MoGa2B [P-3m1, No. 164] by r²SCAN -> volume 13.9 Å³/atom
GaHfN [Pm, No. 6] by r²SCAN -> volume 14.0 Å³/atom
Hf3ZrCrFeAl6 [R3m, No. 160] by r²SCAN -> volume 16.9 Å³/atom
YNi9In2 [P4/mbm, No. 127] by r²SCAN -> volume 13.4 Å³/atom
RbSmGaH7 [P-1, No. 2] by r²SCAN -> volume 13.1 Å³/atom
NaBi2 [C2/m, No. 12] by r2SCAN+rVV10 -> volume 33.2 Å³/atom
CdAlGeAs3 [Cc, No. 9] by r2SCAN+rVV10 -> volume 24.1 Å³/atom
K4(S2)(CO3) [Amm2] by r²SCAN -> volume 20.7 Å³/atom